crystal	symmetry	system	measured	functional	remark	surface energy [J/m2]
hexagonal InC (indium carbide)	P63/mmc	(0001) slab, d_slab = 7.5 Å	-	PET-MAD-S 1.6 (machine-learned potential)	-	0.55
tetragonal Ti-Cu-Al compound TiCuAl2	P4/mmm	(110) slab, d_slab = 6.0 Å	-	DFT (PBE)	doubtful: it includes the strain energy of another functional's geometry	1.42
D024 HfPd3	P63/mmc	(0001) surface, 16.3 Å film	-	DFT (r2SCAN)	doubtful: it includes the strain energy of another functional's geometry	1.71
CsCl-type AlNi	-	(110) slab, d_slab = 18.4 Å	-	EAM (force field)	-	1.89
YScInN3	Imm2	(010) surface, 7.1 Å film	-	DFT (r2SCAN)	-	1.10
C49 HfSi2	-	(001) slab, d_slab = 3.6 Å	-	DFT (PBEsol)	-	1.83
epsilon-HfH2	-	(100) slab, d_slab = 3.5 Å	-	DFT (PBEsol)	-	1.87
LiAgCl2	R3m	(11-20) surface, 6.0 Å film	-	DFT-LDA	doubtful: it includes the strain energy of another functional's geometry	0.22
Heusler FeCo2Si	-	(110) slab, d_slab = 7.9 Å	-	DFT (PBE)	-	1.90
cubic TiTe2 (titanium telluride)	Fd-3m	(001) slab, d_slab = 10.8 Å	-	PET-OMat-S (machine-learned potential)	-	0.29
hcp Cd	-	(10-10) slab, d_slab = 15.2 Å	Cd (phase not stated): mean surface energy 0.67 J/m² (573 K)	r2SCAN+rVV10	doubtful: it includes the strain energy of another functional's geometry	0.64
tetragonal CuLaOSe	P4/nmm	(100) slab, d_slab = 6.0 Å	-	r2SCAN+D4	doubtful: it includes the strain energy of another functional's geometry	0.99
cubic CaSO4	F-43m	(110) slab, d_slab = 9.1 Å	-	DFT (PBE)	-	0.39
orthorhombic PdPtGeSi	Pmc21	(010) slab, d_slab = 6.2 Å	-	SevenNet-l3i5 (machine-learned potential)	-	1.47
D023 TiAl3	I4/mmm	(100) surface, 7.8 Å film	-	DFT (r2SCAN)	-	1.86
hcp Zn	P63/mmc	(0001) surface, 12.4 Å film	surface energy 0.575 J/m² (hcp, single crystal, (0001) face, cleavage)	MS2	-	0.55
MnP	Pnma	(100) surface, 5.1 Å film	-	RPBE	doubtful: it includes the strain energy of another functional's geometry	2.07
antifluorite Mg2Sn	Fm-3m	(111) surface, 15.6 Å film	-	DFT (PBEsol)	-	0.51
ferroelectric orthorhombic HfO2	-	(100) slab, d_slab = 10.4 Å	-	MACE-MPA-0 (machine-learned potential)	-	1.05
tetragonal Ta-W-Mo compound TaW2Mo2	I4/mmm	(110) slab, d_slab = 9.0 Å	-	EAM (force field)	-	2.25
2H-AlP	-	(10-10) slab, d_slab = 6.7 Å	-	DFT (PBE)	doubtful: it includes the strain energy of another functional's geometry	0.77
TaWN2	P3m1	(11-20) surface, 4.5 Å film	-	PET-OMAD-S (machine-learned potential)	-	1.54
hcp Cu	P63/mmc	(10-11) slab, d_slab = 7.9 Å	Cu (Fm-3m): mean surface energy 1.72 J/m² (polycrystal)	PET-OMat-S (machine-learned potential)	-	1.52
orthorhombic CoCuSi2 (cobalt copper silicide)	Pmn21	(100) slab, d_slab = 10.2 Å	-	rSCAN	doubtful: it includes the strain energy of another functional's geometry	1.75